Si₃H₈ adsorbed on silicon-terminated IrSi(011) (lattice axes b < a < c) with a precoverage of 7.6 Cl per nm², 1.57 nm² surface supercell by RPBE//rev-vdW-DF2 (remark: the same calculation in rev-vdW-DF2 missed its lab check on clean surfaces; an adsorbed state may be short-lived; it may split as it lands; it binds differently on the clean surface) -> ΔE_ads relative to the clean surface (positive = weaker adsorption) -0.21 eV
atomic Si adsorbed on Ni-terminated δ-Ni2Si(100) (axes b < a < c) precovered with 15.3 Si per nm², 1.05 nm² surface supercell by optB88-vdW//rev-vdW-DF2 (remark: the same calculation in rev-vdW-DF2 missed its lab check on clean surfaces; the surface itself rearranges) -> ΔE_ads relative to the clean surface (positive = weaker adsorption) 0.78 eV
MoO2(acac)2 adsorbed on Mo(110) precovered with 9.1 CO per nm², 1.75 nm² cell, acac: acetylacetonate by rev-vdW-DF2 (remark: this method missed its lab check on clean surfaces; an adsorbed state may be short-lived) -> ΔE_ads relative to the clean surface (positive = weaker adsorption) 2.22 eV
atomic I adsorbed on Si-terminated CoSi2(111) precovered with 1.3 iPr-amd per nm², 1.49 nm² cell, iPr-amd: N,N'-diisopropylacetamidinate by rev-vdW-DF2 (remark: this method missed its lab check on clean surfaces; the clean surface's cell may differ in width) -> ΔE_ads relative to the clean surface (positive = weaker adsorption) -0.05 eV